DFT results

1. the reactant complex of the gas-phase reaction Si(CH3)3(NHSi(CH3)3) + Si(OH)(OSiH3)3 → Si(CH3)3(OSi(OSiH3)3) + Si(CH3)3(NH2), singlet; second reactant: a molecular model of a lone silanol; surface modeled: silica: ωB97M-V//ωB97X-D3(BJ) (remark: not checked against measurements) enthalpy minus the summed enthalpies of the isolated reactants, all at 298 K -42.9 kJ mol⁻¹
2. AlMeCl2 adsorbed on fluorinated α-Al2O3(0001), with 15.3 bridging F per nm², coverage 0.73 per nm², intact: r2SCAN+rVV10 distortion energy of the surface on adsorption 0.03 eV, E_def(adsorbate) 0.02 eV, interaction energy between the deformed adsorbate and the deformed surface -0.47 eV, nonlocal correlation contribution to the adsorption energy (dispersion) -0.28 eV
3. bare Mo(110), C atom (bonded to H, N and 2 C; one of 2 alike) of intact adsorbed SiH3(NiPr2), coverage 0.89 per nm²: PBEsol ΔSCF on r2SCAN+rVV10 geometries (remark: its lab check passed, but had no case like this; at best metastable, as a reacted form is lower) C 1s BE (vs. E_F, one-point calibration to experiment) 285.78 eV
4. gaseous Hf(NH2)(NMe2), name: amido(dimethylamido)hafnium: ωB97M-V without VV10//ωB97X-D3(BJ) magnitude of the dipole moment 1.11 D
5. α-cristobalite SiO2(101) with 4.9 single silanols per nm², band of the Si-O stretch of OH bonded to Si (mixed with the bend of OH bonded to Si; motion of the slab's own bonds; 4 modes per cell) at the reacting site before the step O-H* + HfCp(NMe2)3 → O-Hf(C5H5)(NMe2)2* + HNMe2, 1.6 nm² cell: r2SCAN+rVV10 (remark: not checked against measurements) IR band intensity per simulation cell (electric field along the surface normal) 470 km/mol
6. α-AlF3(01-12) at its fivefold site, reaction Al* + 3 F* + NH3(g) → Al vacancy + AlF3(NH3)(g) at a top Al atom (originally bonded to 5 F), 1.92 nm² cell: HSE06-D3(BJ)//r2SCAN+rVV10 (remark: not checked against measurements) overall reaction energy per removed atom 3.41 eV
7. isolated neutral In–Cs atom pair, different orbitals for different spins, lowest state found: scalar-relativistic r2SCAN ⟨S²⟩(R = 0.35 Å) 2.01, ⟨S²⟩(R = 0.4 Å) 2.01, ⟨S²⟩(R = 0.45 Å) 2.01, ⟨S²⟩(R = 0.5 Å) 2.01, ⟨S²⟩(R = 0.6 Å) 1.51, ⟨S²⟩(R = 0.7 Å) 2.00
8. transition state of the gas-phase reaction H2O + Si(OH)3(Si(OH)3) → SiH(OH)3 + Si(OH)4, singlet path; second reactant: a molecular model of an oxygen vacancy, which is an Si-Si bond; surface modeled: silica: ωB97X-D3(BJ) forming Si–O bond length 1.85 Å, Mayer bond order between the bond-forming Si and O atoms 0.66
9. gas-phase electron-impact dissociative ionization InF₃(CO) + e⁻ → F⁺ + InF₂(CO) + 2e⁻: ωB97M-V//ωB97X-D3(BJ) (remark: not checked against measurements) thermodynamic energy threshold E_thr at 0 K 22.03 eV
10. Ge(100)-(2×1) with H-Ge-Ge-H surface dimers (one H per dimer atom), reaction Ge-H* + SiH4 → Ge-SiH3* + H2, in-plane cell area 1.28 nm², pressure of the gas 10 Pa: transition-state theory on optB88-vdW//r2SCAN+rVV10 (remark: not checked against measurements; other bonds change too) log10(k_des/s⁻¹) of the gaseous product at 250 °C 12.0
11. short-circuited Mo(110)/Hf₀.₅Zr₀.₅O₂(001)/Mo(110) capacitor with a polar Pca2_1 film, 8 cation planes thick, ordered alloy, bcc Mo strained to fit the film, abrupt single-domain model, polarization counted from cubic fluorite, with W in place of all the outermost cations and 1 O added for each outermost cation at its top interface, polarized toward the top interface: r2SCAN+rVV10 (remark: the same calculation in HSE06 missed its lab check) electron Schottky barrier height with polarization pointing away from the interface 1.67 eV, electron barrier height for polarization directed toward the interface 1.42 eV, p-type Schottky barrier with polarisation pointing away from the interface 2.94 eV, p-type Schottky barrier with polarisation pointing towards the interface 3.20 eV
12. one Cr atom on a free-standing 1H-WS₂ sheet with an O impurity on one S site of the upper surface, at the saddle point for penetration through the sheet: r2SCAN+rVV10 (remark: the path crosses beside the opening) energy required to deform the sheet 5.09 eV
13. MgO (Fm-3m), interstitial N, charge -1, no free-carrier scattering: r2SCAN + T-matrix and Boltzmann transport (remark: this method missed its lab check on dopants that give free carriers; the defect's scattering is probably a little low; rough, as an atom is too loosely held to be harmonic) threshold defect concentration (10% decrease in lattice thermal conductivity κ_lat, 300 K) 1.5e+19 per cm³, threshold defect concentration (50% decrease in lattice thermal conductivity κ_lat, 300 K) 2.2e+20 per cm³
14. Si-N bond breaking by OH⁻(aq) in SiBN modeled as a Si(NH₂)₃-NHBH₂ cluster, 3 extra explicit H2O, [etchant] = 1 M, associative pathway: ωB97M-V/SMD//B3LYP-D4 (remark: this method missed its lab check; ωB97M-V's Si-N barriers are far below those from measured etch rates) ΔG‡ component at 25 °C from the electronic energy in vacuum -27.3 kJ mol⁻¹, continuum solvation correction ΔΔG_solv to the free-energy barrier at 25 °C 19.4 kJ mol⁻¹, ΔZPE‡ at 25 °C 15.8 kJ mol⁻¹, thermal enthalpy term ΔH‡_therm of the Gibbs energy of activation at 25 °C -7.2 kJ mol⁻¹, entropic contribution (−TΔS‡) to the Gibbs free energy of activation at 25 °C 67.5 kJ mol⁻¹
15. amorphous phase of In-Ga-Zn-O with 4:1:1 cation stoichiometry, O atom (neighbours In at 2.09 Å (which has 4 O), Zn at 2.22 Å (5 O), In at 2.22 Å (5 O), In at 2.28 Å (6 O)), quenched sample no. 4, free of defects, convolved with a 1 eV broadening function, energies calibrated on the observed peak of ZnO: LAK with a full core hole on r2SCAN geometries (remark: such values missed their lab check; a learned potential made the glass) onset energy of the oxygen K-edge NEXAFS spectrum at the 0.25 Mb level 531.65 eV, O K-edge XAS centroid (528–548 eV) 537.72 eV, oxygen K-edge absorption peak energy (1st of 2 peaks) 533.8 eV, position of the 2nd of 2 oxygen K-edge absorption peaks 545.7 eV
16. amorphous Si₃₆F₈O₆₈ representing fluorosilicate glass (SiOF) with 7 at.% F, reaction Si-F + HCl → Si-Cl + HF of one molecule with one Si-F bond, local geometry of one 1.58 Å bond selected for an energetically low transition state: target Si 1.58 Å from its F and 1.61, 1.61 and 1.61 Å from its three O, outgoing F linked to 1 Si: r2SCAN+rVV10 (remark: this method missed its lab check on reaction energies; the glass is a bond-switching model) Δ_rG at 25 °C and gas partial pressures of 1 bar each, with the by-product released as a gas 0.52 eV, Δ_rG at 400 °C and gas partial pressures of 1 bar each, with the by-product released as a gas 0.52 eV, Δ_rG at 900 °C and gas partial pressures of 1 bar each, with the by-product released as a gas 0.52 eV